Simulation summary

When the point defect Cd_Sb (5-fold site) in orthorhombic SrCu₂Sb₂ [Cmme, #67] (1/12 substitution) is calculated with PBEsol (remark: doubtful), the electronic DOS in a window of about ±0.4 eV centered on the Fermi energy is 0.251 states/eV per atom.
We ran PBEsol on the point defect In_Au (site 2 of 2) in orthorhombic Au₃Ag₃Sn₂ [Amm2, #38] (1/12 substitution) (remark: doubtful) and found that its electronic DOS in a window of about ±0.4 eV centered on the Fermi energy is 0.325 states/eV per atom.
We ran SCAN on the point defect N_C (next to 3 Hf and 3 Nb) in trigonal TiHfNbC₃ [P3m1, #156] (16.7% N doping) and found that its electronic DOS in a window of about ±0.4 eV centered on the Fermi energy is 0.253 states/eV per atom.
When orthorhombic V₃AsP₂ [Cmcm, #63] is calculated with optB88-vdW, the electronic DOS in a window of about ±0.4 eV centered on the Fermi energy is 0.795 states/eV per atom and the ΔE_mix vs. P63/mmc VP and P63/mmc VAs is 9.462 meV atom⁻¹.
When the point defect N_C (site 1 of 2) in trigonal Si₂CGe [P3m1, #156] (1/8 substitution) is calculated with r2SCAN+rVV10, the electronic DOS in a window of about ±0.4 eV centered on the Fermi energy is 0.164 states/eV per atom.
We ran PBEsol on ReAl6 [Cmcm] and found that its electronic DOS in a window of about ±0.4 eV centered on the Fermi energy is 0.253 states/eV per atom.
When tetragonal TiCoNiAl [P4mm, #99] is calculated with optB88-vdW, the electronic DOS in a window of about ±0.4 eV centered on the Fermi energy is 0.871 states/eV per atom, the spin polarisation near the Fermi level is 2.32 % and the maximum site-projected spin moment is 0.516 μ_B.
When S substituting for C (next to 2 Cr, 3 Ti and 1 V) in Ti4VCrC4 [P-1] (1 in 12) is calculated with WC, the electronic DOS in a window of about ±0.4 eV centered on the Fermi energy is 0.597 states/eV per atom.
When the neutral point defect V_Ni in B2 NiGa (32 atoms/cell) is calculated with LDA, the electronic DOS in a window of about ±0.4 eV centered on the Fermi energy is 0.480 states/eV per atom.
We ran r²SCAN on Ge substituting for Si in NbSiAs [P4/nmm] (1 in 8) and found that its electronic DOS in a window of about ±0.4 eV centered on the Fermi energy is 0.226 states/eV per atom.
When cubic PaSO [F4̄3m, #216] is calculated with PBEsol, the electronic DOS in a window of about ±0.4 eV centered on the Fermi energy is 1.509 states/eV per atom and the highest Gamma-point phonon wavenumber of the calculated cell is 369.7 cm⁻¹.
When ZrSc3InGa [P3m1] is calculated with PBEsol, the electronic DOS in a window of about ±0.4 eV centered on the Fermi energy is 1.092 states/eV per atom.
When Hf2Zr3TiN6 [P3m1] is calculated with LDA, the electronic DOS in a window of about ±0.4 eV centered on the Fermi energy is 0.336 states/eV per atom.
When the point defect Pd_In in rhombohedral InGaTe₂ [R3̄m, #166] (1/7 substitution) is calculated with PBEsol, the electronic DOS in a window of about ±0.4 eV centered on the Fermi energy is 0.356 states/eV per atom.
We ran PBE+D3(BJ) on the point defect Bi_Se in trigonal WVS₃Se [P3m1, #156] (1/4 substitution) (remark: doubtful) and found that its electronic DOS in a window of about ±0.4 eV centered on the Fermi energy is 0.518 states/eV per atom, its spin polarisation near the Fermi level is -7.88 % and its M_tot per cell is 1.122 μ_B.
We ran PBE+D3(BJ) on the neutral point defect V_Ta (site 2 of 2) in monoclinic Ta₃NbS₈ [C2/m, #12] (24 atoms/cell) (remark: doubtful: the average over energy may be far from the value at the Fermi level itself, and can even change the other way) and found that its electronic DOS in a window of about ±0.4 eV centered on the Fermi energy is 0.422 states/eV per atom.
When the neutral point defect V_O (site 2 of 4) in orthorhombic WGe₂SiO₈ [Cmm2, #35] (24 atoms/cell) is calculated with r²SCAN, the electronic DOS in a window of about ±0.4 eV centered on the Fermi energy is 0.124 states/eV per atom.
We ran PBEsol on the point defect Mo_Mn in B2 VMn (25% Mo doping) and found that its electronic DOS in a window of about ±0.4 eV centered on the Fermi energy is 0.610 states/eV per atom, its M_tot per cell is 0.000 μ_B and its maximum site-projected spin moment is 0.000 μ_B.
When hexagonal NbMoSe₂Te₂ [P6̄m2, #187] is calculated with rVV10 (remark: doubtful), the electronic DOS in a window of about ±0.4 eV centered on the Fermi energy is 0.502 states/eV per atom.
When N substituting for C (site 5 of 5) in Al4HfZrC5 [Cm] (1 in 15) is calculated with PBE, the electronic DOS in a window of about ±0.4 eV centered on the Fermi energy is 0.131 states/eV per atom.
When the neutral point defect V_Mn in tetragonal CuMnSb [I4̄m2, #119] (24 atoms/cell) is calculated with PBEsol, the electronic DOS in a window of about ±0.4 eV centered on the Fermi energy is 0.361 states/eV per atom, the spin polarisation near the Fermi level is -0.77 %, the M_tot per cell is 4.269 μ_B and the maximum site-projected spin moment is 3.768 μ_B.
We ran MS2 on rhombohedral Li₂₁Al₂Ga₁₂ [R3̄, #148] (dopants far apart) and found that its electronic DOS in a window of about ±0.4 eV centered on the Fermi energy is 0.178 states/eV per atom.
We ran LDA on Hf substituting for Zr in ZrTiN2 [R-3m] (1 in 7) and found that its electronic DOS in a window of about ±0.4 eV centered on the Fermi energy is 0.382 states/eV per atom.
When the point defect N_O (site 4 of 4) in triclinic Pt₂PbO₄ [P1̄, #2] (6.25% N doping) is calculated with LDA, the electronic DOS in a window of about ±0.4 eV centered on the Fermi energy is 0.336 states/eV per atom.
We ran r²SCAN on tetragonal Ta₃Al₅ [P4/mmm, #123] and found that its electronic DOS in a window of about ±0.4 eV centered on the Fermi energy is 0.404 states/eV per atom.
We ran PBEsol on the point defect C_N (site 2 of 4) in orthorhombic TaNbN₂ [Pmm2, #25] (1/12 substitution) (remark: doubtful) and found that its electronic DOS in a window of about ±0.4 eV centered on the Fermi energy is 0.193 states/eV per atom.
When orthorhombic Sr₇CaIn₂Bi₂ [Fmm2, #42] is calculated with PBE+SOC, the electronic DOS in a window of about ±0.4 eV centered on the Fermi energy is 0.651 states/eV per atom.
When a neutral Ge-on-Nb antisite in NbGe3 [Pm-3n] (32-atom cell) is calculated with PBE, the electronic DOS in a window of about ±0.4 eV centered on the Fermi energy is 0.808 states/eV per atom.
We ran WC on Ni6AlSi [P4/mmm] (remark: doubtful) and found that its electronic DOS in a window of about ±0.4 eV centered on the Fermi energy is 0.735 states/eV per atom and its spin polarisation near the Fermi level is -19.47 %.
We ran r²SCAN on As substituting for C (3-fold site) in TiAl3C3 [P63/mmc] (1 in 18) and found that its electronic DOS in a window of about ±0.4 eV centered on the Fermi energy is 0.235 states/eV per atom.
When orthorhombic NbNi₃ [Pmmn, #59] is calculated with r²SCAN, the electronic DOS in a window of about ±0.4 eV centered on the Fermi energy is 0.621 states/eV per atom.
We ran r2SCAN+D4 on Au [Fm-3m] (remark: doubtful) and found that its electronic DOS in a window of about ±0.4 eV centered on the Fermi energy is 0.336 states/eV per atom.